| compound | theory | remark | adsorption energy from the free atom, once it has entered or rearranged the surface [eV] |
|---|---|---|---|
| a single Cr adatom on bare NiSi(010), in the setting Pnma, whose b is the shortest axis | r2SCAN+rVV10 | this method missed its lab check on metal adatoms; the thin slab distorts; the surface is metastable, as it has a lower form; one such structure, met by chance | -3.913 |